Calculated properties

tetragonal La₅Cu₄Zn [P4/mmm] was studied in r2SCAN, where its length of lattice vector a equals 3.660 Å, its c equals 18.45 Å, its calculated density equals 6.814 g/cc, its mean nearest-neighbour distance equals 3.166 Å and its smallest interatomic separation equals 3.156 Å.